First-principles data

glassy Na2Si2O5, reaction Na-O + HF → Na-F + H-O of one molecule with one Na-O bond, at one 2.55 Å bond picked for a low transition state, with the attacked Na bonded to 5 O, and the leaving O to 1 Si and 3 Na at angles of 84°, 89° and 161° to the bond, in the product | r2SCAN+rVV10 (remark: a learned potential made the glass; other bonds change too; the molecule falls apart with no barrier; the attacked bond doesn't fully break) | Na(attacked)–O(leaving) distance 3.01 angstrom | distance of the molecule's fluorine atom from the attacked sodium atom 2.32 angstrom | interatomic distance between the reacting molecule's F and the migrating H 1.40 angstrom | distance between the leaving O and the transferred H 1.04 angstrom
reaction CO* → C* + O* on Si-terminated TaSi2(10-12) precovered with 5.9 O per nm², 1.53 nm² cell | harmonic transition-state theory on r2SCAN+rVV10//rev-vdW-DF2 (remark: the same calculation in rev-vdW-DF2 missed its lab check on clean surfaces' barriers; the surface itself rearranges; the barrier may be too high, as the path starts above the reactants' lowest state) | log10(kf/s⁻¹) at 200 °C -2.3 | log10(kf/s⁻¹) at 300 °C 0.1 | log10(kf/s⁻¹) at 400 °C 1.8 | log10 of the reverse reaction rate per site in s⁻¹ at unit coverages and 300 °C -15.0
alpha-quartz SiO2 in P3221, S on O's site next to Zr on Si's site, charge +3, spin 1/2, about C1 symmetry, nucleus: S with 1 O at 1.58 Å and 1 Si at 2.34 Å, part of the defect and with the most spin | PBEsol on HSE06 geometries | site spin magnetisation (Voronoi-cell integration) 0.665 electrons
β-silicon nitride, substitutional iridium on the silicon site (Ir_Si), charge -1, spin 1, about Cs symmetry, nucleus: Si with 4 N at 1.66 to 1.76 Å, 2.98 Å from the atom with the most spin, mean of 2 alike | r2SCAN on HSE06 geometries (remark: the ground state is unsure; the isotropic part lacks core polarization) | isotropic part of the ²⁹Si hyperfine tensor -8.17 MHz | axial component b of the ²⁹Si hyperfine tensor (A∥ = a + 2b) 0.66 MHz
the aqueous oxidation of the Si-H bond of Si-H on the dimer of a nine-atom cage cut from Si(100) and capped with H (a cluster model of silicon) by ClO⁻, 3 further explicit waters, etchant at 1 mol/L, multistep oxidation | LC-ωPBE-D3(BJ)/SMD//B3LYP-D4 (remark: this method missed its lab check) | G_rel of the reactant complex (RC) at 25 °C, with the infinitely separated reactants set to zero 29.9 kJ/mol | Gibbs energy of activation Δ‡G for TS1 measured from the isolated reactants (formation of the Si-O bond, 25 °C) 55.5 kJ/mol | Gibbs free energy of the intermediate (adduct) relative to the separated reactants at 25 °C 59.7 kJ/mol | free-energy barrier height of TS2 vs. free reactants (H–O made, Si–H and O–Cl broken), 25 °C 115.5 kJ/mol | G(product complex) − G(separated reactants) at 25 °C -359.3 kJ/mol
wurtzite GaN in P63mc, B on Ga's site next to interstitial N, charge +1, Cs symmetry, local vibrational mode: the 4th highest of 8 | DFT-r2SCAN (remark: may lie within the host's longitudinal optical band) | harmonic ¹⁴N → ¹⁵N isotope shift for the defect N atom -0.9 1/cm | Δω_harm (¹¹B→¹⁰B at defect B) 15.0 1/cm
C substituting for O, with H added, near the a-Al2O3/a-InGa3Zn2O8 interface, 5.9 Å into the amorphous InGa3Zn2O8 from interface 1 | DFT-HSE06 (remark: one site in one model; one charge is only metastable; the glass itself may hold the carrier; the passivant doesn't stay bonded at the defect; includes a wider rearrangement of the stack; an unsure charge correction; this method missed its lab check) | ε(+5/+1) − E_VBM, a-InGa3Zn2O8 3.15 eV
non-crystalline In–Ga–Zn oxide with [In]:[Ga]:[Zn] = 1:2:1, Zn atom (bonded to 4 O; 3.44 Å from the defect) (the higher in coupling of 2 such) at interstitial H (charge -1; as H on metal; nearest metals Ga at 1.6 Å, In at 2.1 Å, Zn at 2.9 Å, Zn at 3.4 Å and Zn at 3.4 Å) | HSE06 on r2SCAN geometries (remark: such values missed their lab check; a learned potential made the glass; usually not the lowest form at this charge; includes a lasting rearrangement of the glass) | ⁶⁷Zn quadrupole coupling constant (C_Q) 21.4 MHz
O vacancy near the interface of amorphous SiO2 on single-layer MoS2, 1.8 Å into the amorphous SiO2 from interface 1 | r2SCAN+rVV10 (remark: one site in one model; a metastable level in HSE06; includes a wider rearrangement of the stack; the same calculation in HSE06 missed its lab check) | ε(+2/+1) − E_VBM (monolayer MoS2) 0.99 eV
TiN(111) with a full NH adlayer extending the nitrogen sublattice, N atom (bonded to N and 3 Ti of the surface) of adsorbed atomic N, coverage 1.08 per nm² | r2SCAN ΔSCF on r2SCAN+rVV10 geometries (remark: its lab check passed, but had no case like this; an idealized termination; a bond of the surface opens) | N 1s binding energy (referenced to the Fermi level, calibrated to one measured line) 397.47 eV | nitrogen 1s core-electron binding energy shift (ΔCEBE) from the same level in the substrate 0.25 eV | initial-state contribution to the N 1s core-level shift relative to the substrate peak 0.09 eV | final-state term of ΔEB(N 1s) relative to the substrate peak 0.16 eV
nickel disilicide in Fm-3m, fluorite-type structure, in shear on (001) along [110], other stresses relaxed | RPBE | Cauchy shear stress τ under 1.4% shear deformation 0.97 GPa | Cauchy shear stress τ under 3.5% shear deformation 2.49 GPa | Cauchy shear stress τ under 7% shear deformation 4.74 GPa | Cauchy shear stress τ under 10.5% shear deformation 6.25 GPa | Cauchy shear stress τ under 14% shear deformation 7.60 GPa | Cauchy shear stress τ under 17.5% shear deformation 9.38 GPa
diamond cubic silicon, manganese-gallium pair (Mn_i–Ga_Si), net spin 5 μB at charge +1 and 4 μB at charge 0 | HISS (remark: such values missed their lab check) | luminescence band width at 0 K for capture of an electron by the defect with charge +1 0.10 eV | PL FWHM (0 K, hole capture, initial charge 0) 0.12 eV
GaP (F-43m) with a substitutional selenium concentration of 1.5×10²¹ cm⁻³ (6.25% of the phosphorus sublattice), periodic array of neutral dopants, at the undoped r2SCAN lattice, no spin-orbit coupling | TASK on r2SCAN geometries (remark: the same calculation in HSE06 missed its lab check) | electron optical mass (pristine host, rigid-band model, same carrier concentration) 0.399 m_e | unscreened free-carrier plasma energy from rigid filling of the undoped host's conduction bands to the same electron concentration 2.31 eV
amorphous Ga2O3, Ga atom (bonded to 4 O at 1.80 to 1.85 Å) (the higher in coupling of 2 such), defect-free, quenched sample 6 | HSE06 on r2SCAN geometries (remark: such values missed their lab check; a learned potential made the glass) | NQCC C_Q for Ga-71 13.2 MHz
reaction SiHCl3* → SiHCl2* + Cl* on Ru/Si-terminated CsCl-type RuSi(110) precovered with 12.3 O per nm², 0.97 nm² cell | RPBE//rev-vdW-DF2 (remark: the layer has a lower arrangement that the search missed; the barrier may be too high, as the path starts above the reactants' lowest state; the surface itself rearranges; counts from the reactant's rearranged layer; the top may be too high, as its layer is in a higher form than the reactant's; the search may have missed a lower arrangement of the layer; may include a further rebuilding of the surface) | transition-state energy referenced to the vapor-phase reactant 3.96 eV
the aqueous cleavage of the Si-Si bond of Si(OH)3-Si(OH)3 (a cluster model of silicon) by HF2⁻, 3 further explicit waters, etchant at 1 mol/L, associative path | LC-ωPBE-D3(BJ)/SMD//B3LYP-D4 (remark: this method missed its lab check) | Gibbs energy of activation at 25 °C taken as the largest increase from the reactants or any preceding minimum 93.8 kJ/mol | log10(k_Eyring/s⁻¹) per bond at 25 °C with 1 mol/L etchant -3.6